Calculated properties

[r²SCAN] (010) NiV2Se4 surface [C2/m, monoclinic], t_film = 5.0 Å: work function Φ = 5.2 eV
[LDA] (010) Mg2YNi surface [Cmcm, orthorhombic], t_film = 9.9 Å: work function Φ = 3.2 eV
[BLYP] (100) ZrMoSi surface [Pnma, orthorhombic], t_film = 6.9 Å: work function Φ = 2.2 eV
[LDA] (110) ScAgZnAl surface [F-43m, cubic], t_film = 6.8 Å: work function Φ = 4.3 eV